Simulation summary

According to PBE+U, EuPt5Bi (space group R-3) has a ΔHf of -0.47 eV/atom.